Compound; Symmetry; Case; Method; Remark; E_vac − E_F [eV]
TiW2; Cmmm; (010) surface, 13.5 Å film; rev-vdW-DF2; -; 4.7
TaPtS3Te; -; two-dimensional (2D) nanosheet; DFT-PBE; doubtful; 5.1
TaN; -; (11-20) film, about 7 Å thick, with Nb for the outermost Ta; DFT-r2SCAN; -; 4.1
ordered W0.5Mo0.5Si2; -; film, in (100) orientation,, ~8 Å slab cut parallel to {001} of the tetragonal parent structure, with Ge occupying the outermost Si sites; SCAN; -; 4.6
TiTaGe2Si2; F222; (110) surface, 8.4 Å film; DFT-PBEsol; -; 4.3
TiNbO4; I-4m2; (100) surface, slab thickness = 3.9 Å; HSEsol; doubtful: this k-mesh is coarse for a metal; 3.9
Ta3NbC4; C2/m; (010) surface, 7.9 Å film; DFT-PBEsol; -; 4.1
FeB; -; film, in (010) orientation,, ~7 Å thick, outermost Fe replaced by Co; DFT-r2SCAN; doubtful; 5.0
IrO2; -; film, in (100) orientation,, slab thickness of about 9 Å; DFT-PBEsol; -; 6.3
CoPtSi2; -; film, in (010) orientation,, thickness t ≈ 12 Å (ordered-cell indices), Ir substitution at the outermost Pt sites; DFT-PBEsol; -; 5.0
MoGeSi; I4mm; (100) surface, slab thickness = 6.6 Å; DFT-PBE; -; 4.6
PtZnGa2Al2; R3m; (010) surface, slab thickness = 8.4 Å; PW91; -; 4.4
η-AuSn4; Ccce; (001) surface, slab thickness = 9.8 Å; DFT-PBEsol; -; 4.4
Mo2SiGe; P21; (100) surface, 14.8 Å film; DFT-PBE; -; 4.3
Fe2CoPd; P4/mmm; (110) surface, slab thickness = 3.9 Å; DFT-PBE; -; 4.6
MnAu2Al; Fm-3m; (110) surface, 4.4 Å film; DFT-PBEsol; -; 4.6